Simulation summary

PBEsol run on AlIn₂Sc₅ (100) surface in I4/mmm, No. 139, 8.9 Å thick film finished: work function Φ = 3.56 eV
r2SCAN+D3(BJ)-ATM run on AuScSn (101̄0) surface in P6₃mc, No. 186, 15.7 Å thick film finished: work function Φ = 4.64 eV
LDA run on MnNiS4 in C2/m, sheet, 2 layers finished: work function Φ = 6.04 eV
LDA run on AsNpS (100) surface in P4/nmm, No. 129, 7.6 Å thick film finished: work function Φ = 4.00 eV
PBEsol run on AsCu₃Se₄ (110) surface in Pmn2₁, No. 31, 10.1 Å thick film finished: work function Φ = 5.36 eV
r2SCAN run on Lu2Cu2In in P4/mbm, (100) surface, 3.6 Å film finished: work function Φ = 3.25 eV
HSE06 run on BiMg₆Sn₅ (001) surface in Immm, No. 71, 14.5 Å thick film (remark: doubtful: the cells may differ in a second way, such as a distortion that only some of them made, so their differences needn't come from the stated change) finished: work function Φ = 3.77 eV
r2SCAN run on Hf₂S (112̄0) surface in P6₃/mmc, No. 194, 10.0 Å thick film finished: work function Φ = 3.38 eV
r2SCAN+D3(BJ)-ATM run on CuGaZn₃ (100) surface in Cmcm, No. 63, 4.3 Å thick film finished: work function Φ = 4.55 eV
r2SCAN+SOC run on Sc5Si2Te2 in Cmce, (110) surface, 12.9 Å film finished: work function Φ = 3.84 eV
PBEsol run on Bi₂HgSn₂ (100) surface in P1̄, No. 2, 13.2 Å thick film finished: work function Φ = 4.18 eV
PBEsol run on Ca3Mg2In3 in Immm, (010) surface, 7.4 Å film finished: work function Φ = 3.30 eV
PBEsol run on Rh4Cu in I4/m, (110) surface, 4.2 Å film finished: work function Φ = 4.81 eV
r2SCAN+SOC run on Ir₃Sc₄ (0001) surface in R3̄m, No. 166, 7.3 Å thick film finished: work function Φ = 2.82 eV
r2SCAN run on Co2PdNi2, (10-11) film, about 9 Å thick (on the ordered crystal's own axes) finished: work function Φ = 4.58 eV
HSE06 run on orthorhombic CV₂ (110) surface, 3.5 Å thick film finished: work function Φ = 3.45 eV
PBEsol run on MnO₆Sr₂Te (100) surface in I4/m, No. 87, 8.4 Å thick film (remark: not the ground state) finished: work function Φ = 4.69 eV
HISS+SOC run on Mo₃S₁₀Ta₂, neutral vacancy on the sulfur sublattice (site 1 of 5) in a sheet, simulation box of 30 atoms (remark: doubtful: this k-mesh is coarse for a metal) finished: work function Φ = 6.03 eV
HISS run on body-centered cubic V (0001) surface, 10.6 Å thick film finished: work function Φ = 4.04 eV [lab value: V (Im-3m): work function = 4.44 eV (contact potential)]
LDA run on Ag₂Cu₅ (001) surface in I4/mmm, No. 139, 11.9 Å thick film finished: work function Φ = 4.77 eV
HSE06 run on Fe₂IrRh₆ (001) surface in C2/m, No. 12, 12.9 Å thick film (remark: doubtful) finished: work function Φ = 4.83 eV
PBEsol run on AgNi₂Sn (010) surface in Ama2, No. 40, 9.6 Å thick film finished: work function Φ = 4.56 eV
r2SCAN run on AlFe₂Pd₈ (100) surface in C2/m, No. 12, 19.8 Å thick film finished: work function Φ = 4.32 eV
PBEsol run on Ru2CoNi in R-3m, (11-20) surface, 7.8 Å film finished: work function Φ = 4.58 eV